First-principles data

crystal  space group  functional  result
Sr3Fe2O5  Immm  r2SCAN+rVV10  computed bandgap energy 0.00 eV
tetragonal NiCr  P4/mmm  PBEsol+DMFT  maximum long-time d-shell magnetic moment in the paramagnetic phase 0.436 μB; instantaneous d-shell moment (maximum over sites) 2.063 μB; m*/m_band 1.504